Sr2Pd2Ag (P4/mbm) | r²SCAN (remark: doubtful) | density of states within about 0.2 eV of the Fermi level 0.459 states/eV per atom
TiV2NiSi2 (R-3m), -4.5% biaxial strain in the (0001) plane | rev-vdW-DF2 (remark: doubtful: the average over energy may be far from the value at the Fermi level itself, and can even change the other way) | density of states within about 0.2 eV of the Fermi level 1.022 states/eV per atom
NbIr2 (Fd-3m) | GGA-PBEsol | density of states within about 0.2 eV of the Fermi level 1.249 states/eV per atom | shear modulus (Hill average) 140.9 GPa | Young's modulus (Hill average) 367.0 GPa | elastic constant C11 449.4 GPa | elastic constant C12 238.8 GPa | elastic constant C44 171.3 GPa
Fe5Co2 (C2/m) | GGA-PBEsol | density of states within about 0.2 eV of the Fermi level 0.693 states/eV per atom | spin polarisation near the Fermi level -14.13 % | largest spin moment on one atom 2.535 μB
CaAuZn2Ga (I4mm) | rSCAN | density of states within about 0.2 eV of the Fermi level 0.438 states/eV per atom
BaMgCu5P2 (P4/mmm) | optPBE-vdW (remark: doubtful) | density of states within about 0.2 eV of the Fermi level 0.241 states/eV per atom
TiTa5Ge3 (R3), (0001) in-plane biaxial strain of -0.8% | HSE | density of states within about 0.2 eV of the Fermi level 0.328 states/eV per atom | energy relative to the unstrained cell 1.190 meV/atom | mean in-plane stress, positive in tension -1.466 GPa
MnCo5Ga2 (I4/mmm), (110) in-plane biaxial strain of +1% | r²SCAN | density of states within about 0.2 eV of the Fermi level 0.333 states/eV per atom | spin polarisation near the Fermi level 17.62 % | largest spin moment on one atom 3.317 μB
Y2Au2In (P4/mbm) | N12-SX | density of states within about 0.2 eV of the Fermi level 0.482 states/eV per atom
CoAu7 (I4/mmm) | r²SCAN (remark: not the ground state) | density of states within about 0.2 eV of the Fermi level 0.880 states/eV per atom | spin polarisation near the Fermi level -69.20 % | largest spin moment on one atom 2.020 μB
LuGaSn2 (P4/nmm) | rev-vdW-DF2 | density of states within about 0.2 eV of the Fermi level 0.426 states/eV per atom
A15 V3Au, +1% uniaxial strain parallel to [001] | GGA-PBEsol | density of states within about 0.2 eV of the Fermi level 1.763 states/eV per atom | energy relative to the unstrained cell 1.197 meV/atom | uniaxial stress, positive in tension 2.967 GPa
Y3Pt2Ni3 (P-62m) | TPSS | density of states within about 0.2 eV of the Fermi level 0.467 states/eV per atom
ZrV2C2 (Immm) | MS-B86bl | density of states within about 0.2 eV of the Fermi level 0.366 states/eV per atom
GdCoPbSi2 (Aem2), external pressure of 5 GPa | HSE | density of states within about 0.2 eV of the Fermi level 0.282 states/eV per atom | spin polarisation near the Fermi level 2.11 % | largest spin moment on one atom 7.082 μB
Ru6PtNi2 (P-3m1), in the Fe6PtNi2 lattice | GGA-PBEsol | density of states within about 0.2 eV of the Fermi level 1.120 states/eV per atom